Mo4S2Se5Te (P3m1, trigonal) by HSE06 → theoretical widest gap near the Fermi level 0.634 eV, theoretical gap between filled and empty levels 0.634 eV
Cu2CaO2 (I41/amd), N substituting for O, 12.5% N by PBEsol+U → theoretical widest gap near the Fermi level 1.341 eV, theoretical gap between filled and empty levels 0.000 eV
ScInSi2O7 (C2, monoclinic) by PBE0 → theoretical widest gap near the Fermi level 6.240 eV, theoretical gap between filled and empty levels 6.240 eV
β-Si3N4 (P63/m), neutral N vacancy (site 2 of 2), 28-atom cell by HSE06 → theoretical widest gap near the Fermi level 3.027 eV, theoretical gap between filled and empty levels 0.000 eV, net spin moment of the cell 1 μB, largest spin moment on one atom 0.109 μB [experimental value: undoped Si3N4 (amorphous): band gap = 5.0 eV (stoichiometric)]
cuprite dicopper oxide by r2SCAN → theoretical widest gap near the Fermi level 0.771 eV, theoretical gap between filled and empty levels 0.771 eV [experimental value: band gap = 2.1 eV (direct)]
rutile magnesium difluoride, under -2.4% of biaxial strain in the (001) plane by HSE06@PBE → theoretical widest gap near the Fermi level 9.503 eV, theoretical gap between filled and empty levels 9.503 eV [experimental value: unstrained MgF2 (P42/mnm): optical gap = 11.8 eV (single crystal, approximate one-photon absorption edge)]
CaGa4O7 (C2/c, monoclinic), neutral Ga-site vacancy (VGa) (site 2 of 2), 24-atom cell by PBE → theoretical widest gap near the Fermi level 1.946 eV, theoretical gap between filled and empty levels 0.361 eV
PdBr2 (C2/c), Te substituting for Br, 4.17% Te by HSE06@PBE → theoretical widest gap near the Fermi level 1.059 eV, theoretical gap between filled and empty levels 1.059 eV, net spin moment of the cell 1 μB, largest spin moment on one atom 0.224 μB
ZnN4H8Br2 (C2/m) by HSE06@PBE → theoretical widest gap near the Fermi level 5.703 eV, theoretical gap between filled and empty levels 5.703 eV
GeBi2S2Te2, Br-for-S substitution (BrS) (6-fold site) in a sheet, 1 in 8 by PBE → theoretical widest gap near the Fermi level 0.320 eV, theoretical gap between filled and empty levels 0.000 eV
15R-ZnS (R3m), B substituting for Zn (site 3 of 5), 6.67% B by r2SCAN → theoretical widest gap near the Fermi level 2.418 eV, theoretical gap between filled and empty levels 0.000 eV [experimental value: undoped ZnS (sphalerite, F-43m): band gap = 3.54 eV (298 K)]
Cd6S5Se (P3m1) by PBE → theoretical widest gap near the Fermi level 0.870 eV, theoretical gap between filled and empty levels 0.870 eV